DFT results

Q: What does rev-vdW-DF2 give for an ordered monolayer of the phosphonic acid C10H6F17O3P (R-PO(OH)2 → RPO3H* + ½ H2, R = 1H,1H,2H,2H-perfluorodecyl) on Cu(100) (clean surface) (Γ = 2.63 molecules nm⁻², 1/cell) (remark: this kind of calculation missed its lab check)?
A: The ML thickness (top atom of uncoated substrate to top atom of film, leaving out H) is 12.3 Å.

Task: estimate the DFT-r2SCAN result for an In atom (neighbours O at 2.13, 2.14, 2.14, 2.15 and 2.24 Å; nearest metal Ga at 3.26 Å; 5.5 Å from the defect) at an O vacancy holding one H (charge 0; as H on metal; the missing O was bonded to 3 In; nearest metals In at 2.1 Å, In at 2.1 Å, In at 3.1 Å, In at 3.7 Å and Ga at 3.7 Å) in amorphous 10:1:1 indium-gallium-zinc oxide (remark: not checked against measurements; a learned potential made the glass; it may ionize in a larger cell; this method's Ga and In couplings were 30 to 70% too small in two measured radicals; the isotropic part lacks core polarization; this form is never the stable one in HSE06).
Answer: ¹¹⁵In Fermi contact hyperfine coupling 191 MHz, ¹¹⁵In HFCC (smallest-magnitude principal component) 187 MHz, middle eigenvalue of the In-115 hyperfine matrix (ordered by magnitude) 188 MHz and ¹¹⁵In hyperfine coupling tensor principal component (largest in magnitude) 197 MHz

Q: What does PBEsol (partly with r2SCAN force constants) + T-matrix and Boltzmann transport give for substitutional arsenic on the nitrogen site (As_N) in 2H-AlN (charge state 0, 1×10²⁰ defects per cm³) (remark: the same calculation in r2SCAN missed its lab check)?
A: The average phonon-defect scattering rate at 2 THz due to force-constant changes only is 0.43 ns⁻¹, the average phonon-defect scattering rate at 3 THz due to force-constant changes only is 2.9 ns⁻¹, the average phonon-defect scattering rate at 4 THz due to force-constant changes only is 16 ns⁻¹, the average phonon-defect scattering rate at 6 THz due to force-constant changes only is 150 ns⁻¹, the average phonon-defect scattering rate at 8 THz due to force-constant changes only is 110 ns⁻¹ and the average phonon-defect scattering rate at 12 THz due to force-constant changes only is 76 ns⁻¹.

Q: What does ωB97X-D3(BJ) give for the gas-phase ligand exchange Cu(iPr-amd) + AlH3 → CuH + AlH2(iPr-amd) (iPr-amd: N,N'-diisopropylacetamidinate)?
A: The new Cu–H bond length in the first product is 1.49 Å, the Mayer bond order of the new Cu-H bond in the first product is 1.02, the q_Hirshfeld(Cu) in product 1 is 0.20 e, the newly formed Al–N bond distance in product 2 is 1.93 Å, the Mayer bond order of the second product's new aluminum–nitrogen bond is 1.34 and the Hirshfeld charge at the Al center of the second product is 0.36 e.

Task: estimate the r2SCAN ΔSCF on r2SCAN+rVV10 geometries result for a Si atom (in SiH; bonded to H, and to O and 2 Ru of the surface) of reacted SiH3 (split into SiH2 (on O and Ru) and H (on Ru)) on Ru(0001), with a quarter layer of O in hcp hollows (2×2) (coverage 0.99 per nm²) (remark: not checked against measurements; other products may be lower).
Answer: ΔE_B(Si 2p3/2) relative to Si bound to 4 H in SiH₄(g), with the adsorbate-free work function φ added to the Fermi-referenced E_B -2.16 eV, initial-state Si 2p3/2 binding energy shift (vs. Si bound to 4 H in gaseous SiH₄, work function of the adsorbate-free surface added) 1.27 eV and core-hole screening part of ΔE_B(Si 2p3/2) relative to Si coordinated by 4 H in SiH₄(g), with the adsorbate-free work function Φ added -3.43 eV

Q: What does harmonic transition-state theory on rev-vdW-DF2 give for the reaction Si(CH3)(OC(CH3)(CHC(CH3)(O)))* → acac* + SiCH3* on Mo(110) (acac: acetylacetonate) (remark: this method missed its lab check on barriers)?
A: The lg(k_fwd/s⁻¹) at 200 °C is 12.6, the lg(k_fwd/s⁻¹) at 300 °C is 12.6, the lg(k_fwd/s⁻¹) at 400 °C is 12.7 and the log10 of the reverse rate constant in s⁻¹ at 300 °C, per site at unit coverages is 5.2.

Task: estimate the DFT-PBEsol result for the band of the O-H stretch of OH bonded to Si (2 modes per cell) at the reacting site before the step Mo(CO)6 → Mo(CO)5* + CO on (101) surface of α-cristobalite SiO₂ with 4.9 Q³ silanols/nm² (A_cell = 1.6 nm²) (remark: not checked against measurements).
Answer: IR band intensity per simulation cell (electric field along the surface normal) 3.6 km/mol

Q: What does r2SCAN + a Boltzmann size-effect model give for CdCu₂ Laves phase (P6₃/mmc) ((10-11)-oriented single crystal, current direction [-12-10], completely diffuse boundary scattering at the surfaces) (remark: not checked against measurements; its bulk resistivity comes from a calculation that missed its lab check)?
A: The 295 K resistivity of a 5 nm-thick film is 12.6 μΩ cm, the 295 K resistivity of a 10 nm-thick film is 9.79 μΩ cm and the 295 K resistivity of a 20 nm-thick film is 8.15 μΩ cm.

Q: What does r2SCAN-D4//ωB97X-D3(BJ) give for the gas-phase dissociative electron attachment e⁻ + nPrSH → nPr⁻ + SH (parent molecule: 1-propanethiol) (remark: not checked against measurements)?
A: The thermochemical onset at 0 K is 3.11 eV.

Task: estimate the r2SCAN+rVV10 result for Al₀.₆₇Sc₀.₃₃N with 8.33% cation-site Ga doping in the layered-hexagonal (h-BN-type) phase, layers held planar (epitaxially strained to the (0001) plane of the wurtzite phase at -3% biaxial strain, single Al₂₈Sc₁₆Ga₄N₄₈ SQS).
Answer: crystal volume per cation-sublattice site 20.52 Å³, c/a ratio 1.490 and average biaxial film stress σ_f (compressive negative) -45.4 GPa

Q: What does r2SCAN on r2SCAN+rVV10 geometries give for a surface Ir atom (bonded to H and 9 Ir, and to Si of the adsorbate; 1.1 Å below the adsorbate-free surface's top heavy atom) beside reacted SiH2 (split into SiH (on Ir and O) and H (on Ir)) on Ir(111)-(2×2) with 0.25 ML of O in fcc sites (adsorption density 0.98 nm⁻²) (remark: other products may be lower)?
A: The ground-state Bader charge of Ir is -0.31 e and the QTAIM charge of Ir in the presence of the core hole, including the hole's charge is -0.43 e.

Task: estimate the DFT-r2SCAN result for O on P's site next to interstitial H in zinc-blende InP (F-43m) (charge +2, atom: O with 1 H at 0.98 Å and 2 In at 2.29 Å, part of the defect).
Answer: ground-state Bader charge of O -1.23 e

Task: estimate the r2SCAN+rVV10//rev-vdW-DF2 result for the decomposition of adsorbed SiHN(C(CH₃)(NCH₃))(CH₃) to adsorbed SiN(C(CH₃)(NCH₃))(CH₃) and adsorbed H over Rh(111) (remark: not checked against measurements; the slab's lower magnetic state isn't used).
Answer: Δ_rE for separately adsorbed species -0.25 eV

Task: estimate the DFT-PBEsol result for YZn₁₂ (I4/mmm) (r2SCAN-relaxed structure).
Answer: ρ₀λ product along a (constant mean free path approximation) 19.7 ×10⁻¹⁶ Ω m², ρλ along the c axis at constant λ 11.3 ×10⁻¹⁶ Ω m² and constant-mean-free-path ρλ (harmonic mean over the three principal axes) 15.8 ×10⁻¹⁶ Ω m²

Q: What does B2GP-PLYP-D3(BJ)//ωB97X-D3(BJ) give for dissociative electron attachment to gas-phase TiBr yielding Br⁻ and Ti (remark: not checked against measurements; a ground state's spin is unsure)?
A: The thermochemical onset at 0 K is 0.42 eV.

Q: What does DFT-PBEsol give for the [1-10]-oriented step edge on the (110) face of Ta (Im-3m) (single-layer height, without reconstruction) (remark: the same calculation in r2SCAN+rVV10 missed its lab check)?
A: The step energy ratio β/β_[001] (per unit length) is 1.36 and the formation energy per unit step length extrapolated to the non-interacting step limit from terrace widths between 4.9 and 14.8 Å is 196.9 meV/Å.